compound; case; method; remark; core-level C 1s binding-energy shift (relative to C bonded to H, 2 C and Mg in gaseous MgCp2, after adding the adsorbate-free surface's work function) [eV]
Ru(0001) (clean surface); "C atom (bonded to H and 2 C, and to Ru of the surface; one of 4 alike) of intact adsorbed MgCp2, θ = 0.99 nm⁻²"; RPBE ΔSCF on r2SCAN+rVV10 geometries; "not checked against measurements; partly dissociated, with a bond stretched by over 18%"; -0.98